Calculated properties

[r2SCAN+D4] BrHOTh (space group R3̄m): static k value = 10.8
[r²SCAN] Rb4SeTe (space group R-3m), -2.4% biaxial strain in the (11-20) plane: static k value = 5.6
[r²SCAN] In₂Se₄Sr (space group I422): static k value = 12.7
[GGA-PBEsol] Br₂CsF₂Rb (space group I4mm), at a pressure of 2 GPa: static k value = 8.0
[GGA-PBEsol] RbScSeTe (space group P1): static k value = 16.1
[r²SCAN] CsInO2 (space group R-3m): static k value = 13.5
[r2SCAN+D3(BJ)-ATM] ClFHNa (space group Pmn2₁): static k value = 5.1
[GGA-PBEsol] O₂Si (space group Ibam), -2.4% uniaxial strain parallel to [100]: static k value = 4.6; vs observed: unstrained O2Si (phase not stated): static permittivity 3.9
[GGA-PBEsol] LaInF6 (space group Fm-3m): static k value = 6.2
[GGA-PBEsol] In₂MgSe₆Zn₂ (space group P1) (remark: doubtful): static k value = 10.8
[GGA-PBEsol] F₅LiTl₄ (space group I4/m): static k value = 24.4
[r²SCAN] NaPPdS₄ (space group I4/mcm): static k value = 8.1
[GGA-PBEsol] Be6S5O (space group P31m): static k value = 7.9
[GGA-PBEsol] NaTaN2 (space group I-42d): static k value = 10.7
[GGA-PBEsol] BaCaGa₄O₈ (space group Imm2): static k value = 12.6
[GGA-PBEsol] Ca₄O₅Zn (space group I4): static k value = 23.4
[GGA-PBEsol] CsSbTe₂ (space group R3m) (remark: doubtful): static k value = 34.0
[GGA-PBEsol] Bi₂Mg₄RbSb (space group P4/mmm) (remark: doubtful): static k value = 17.8
[r²SCAN] Mg3Sc2O6 (space group R3m): static k value = 13.0
[r²SCAN] MgCdGe2P3As (space group P1), +4.5% uniaxial strain along [010], other dimensions held (remark: doubtful): static k value = 13.1
[GGA-PBEsol] SSe₂TeZn₄ (space group Amm2) (remark: doubtful): static k value = 10.8
[r²SCAN] RbK3Na4S4 (space group I4mm), +5.4% shear strain between [100] and [001]: static k value = 8.0
[r²SCAN] BiLaNa₂Te₄ (space group P2/m): static k value = 33.0
[r²SCAN] Au₂MgSe₄Si (space group Pmn2₁): static k value = 10.7
[GGA-PBEsol] MgYInSiO6 (space group R3): static k value = 37.5
[GGA-PBEsol] LaS2 (space group C2/m), on the lattice of LaSe2: static k value = 23.4
[GGA-PBEsol] S₂SeZn₃ (space group R3m): static k value = 9.3
[r²SCAN] H₂RbSi (space group C2), biaxially strained by +1% in the (100) plane: static k value = 5.5
[GGA-PBEsol] Cd₂MgS₄Zn (space group P4̄2m): static k value = 8.7
[GGA-PBEsol] Ca₂Mg₆N₆Sr (space group P3̄1m): static k value = 18.5
[r²SCAN] AgScI4 (space group I-4), at 3 GPa: static k value = 6.2
[r²SCAN] GaLiMg₂S₄ (space group I4̄2m): static k value = 6.7